According to r²SCAN, SrMgAgZn in R3m has a magnitude of CQ(Zn) of 15.9 MHz and a highest nuclear quadrupole resonance frequency of zinc of 4.77 MHz. At the r²SCAN level, cesium mercury palladium fluoride (Cs3Hg2PdF9) in P-3m1 shows a Weiss temperature θW of -164 K. According to r²SCAN, intermetallic TaFe4In in F-43m has a Vzz(Ta) of 0.00 ×10²¹ V/m², a Vzz(Fe) of -9.34 ×10²¹ V/m², an EFG asymmetry (Fe) of 0.00 and a Vzz(In) of 0.00 ×10²¹ V/m². At the r²SCAN level, YNb3(PO4)6 in R3 shows a bulk modulus of 56 GPa. According to r²SCAN, C15 CaPd2 in Fd-3m has an elastic constant C11 of 144 GPa, an elastic constant C12 of 85.4 GPa and an elastic constant C44 of 48.8 GPa. At the r²SCAN level, cesium actinium niobium oxide (CsAcNb2O7) in P4/mmm shows an electron effective mass m* of 0.57 m0. According to r²SCAN, intermetallic SrNiCu2 in R-3m has a 4d-projected local density of states at the Fermi level per eV per strontium atom of 0.35, a 3d-projected local density of states at the Fermi level per eV per nickel atom of 0.66 and a 3d-projected local density of states at the Fermi level per eV per copper atom of 0.11. According to r²SCAN, La5Ge3Se in P6_3/mcm has a formation energy from the elements of -1.18 eV/atom.